Simulation summary

Formula, Case, Method, Remark, "Interfacial N–Rh contact density (N in the film, Rh in the electrode) [per nm²]", Closest N(film)···Rh(electrode) contact [Å], Mean separation of film N and electrode Rh atoms in contact across the interface [Å], "Interfacial Al–Rh contact density (Al in the film, Rh in the electrode) [per nm²]", Closest Al(film)···Rh(electrode) contact [Å], Mean separation of film Al and electrode Rh atoms in contact across the interface [Å]
short-circuited Rh(111)/wurtzite Al0.86B0.14N(0001)/Rh(111) capacitor, "8 cation monolayers, minority cation in zigzag chains, fcc Rh lattice-matched to the film, abrupt monodomain model, interface on the head side of the polarization", r²SCAN+rVV10, not checked against measurements, 1.8, 2.26, 2.26, 26.9, 2.45, 2.75